Computed values

LDA gives ZrTi2WC4 (space group #12) a near-Fermi-level density of states (DOS, window half-width ≈ 0.4 eV) of 0.321 states/eV per atom.
HSE06 predicts that Fe6Co4PtNi (space group #99) has a near-Fermi-level density of states (DOS, window half-width ≈ 0.4 eV) of 0.196 states/eV per atom, a near-E_F spin polarization of 9.35 % and a highest spin magnetic moment among all atomic sites of 3.523 μ_B.
BEEF-vdW predicts that La6RuIr2Rh (space group #146) has a near-Fermi-level density of states (DOS, window half-width ≈ 0.4 eV) of 0.595 states/eV per atom.
r2SCAN gives Be_Ge in A15 V3Ge (space group #223) (1-in-8 replacement) a near-Fermi-level density of states (DOS, window half-width ≈ 0.4 eV) of 1.230 states/eV per atom.
TM gives Zr2Si (space group #189) a near-Fermi-level density of states (DOS, window half-width ≈ 0.4 eV) of 0.747 states/eV per atom.
HSE06 gives As_Ge (next to 2 Ge, 3 Mo, 3 Si and 2 W) in ordered W0.5Mo0.5Si0.5Ge1.5 (space group #38) (1-in-18 replacement) a near-Fermi-level density of states (DOS, window half-width ≈ 0.4 eV) of 0.137 states/eV per atom.
r2SCAN gives Bi_Ge in SrMg6Ge2 (space group #123) (1-in-8 replacement) a near-Fermi-level density of states (DOS, window half-width ≈ 0.4 eV) of 0.310 states/eV per atom.
HISS gives Ga_Si (6-fold site) in Nb10Si7 (space group #162) (1-in-14 replacement) a near-Fermi-level density of states (DOS, window half-width ≈ 0.4 eV) of 0.364 states/eV per atom.
rev-vdW-DF2 predicts that Ba2Pt3AuGa4 (space group #115) has a near-Fermi-level density of states (DOS, window half-width ≈ 0.4 eV) of 0.545 states/eV per atom.
r2SCAN+SOC gives neutral V_Te (site 1 of 8) in ordered Mg0.125Cd0.625Hg0.25Te (space group #6) (simulation box of 32 atoms) a near-Fermi-level density of states (DOS, window half-width ≈ 0.4 eV) of 0.156 states/eV per atom.
PBEsol gives neutral Fe_Zn (next to 4 Ni and 8 Zn) in FeNiZn2 (space group #99) (simulation box of 32 atoms) a near-Fermi-level density of states (DOS, window half-width ≈ 0.4 eV) of 0.630 states/eV per atom, a near-E_F spin polarization of -26.82 % and a highest spin magnetic moment among all atomic sites of 2.378 μ_B.
HSE06+D3(BJ) predicts that TiMoS3Te (space group #156) has a near-Fermi-level density of states (DOS, window half-width ≈ 0.4 eV) of 0.236 states/eV per atom.
HSE06 gives neutral Te_As in La2AsTe (space group #123) (simulation box of 32 atoms) (remark: doubtful) a near-Fermi-level density of states (DOS, window half-width ≈ 0.4 eV) of 0.413 states/eV per atom.
PBEsol gives YNiZn11 (space group #2) a near-Fermi-level density of states (DOS, window half-width ≈ 0.4 eV) of 0.360 states/eV per atom.
r2SCAN predicts that La2Pd3Zn6 (space group #157) has a near-Fermi-level density of states (DOS, window half-width ≈ 0.4 eV) of 0.477 states/eV per atom.
r2SCAN+D3(BJ) gives Y6Bi5Te (space group #12) a near-Fermi-level density of states (DOS, window half-width ≈ 0.4 eV) of 0.211 states/eV per atom.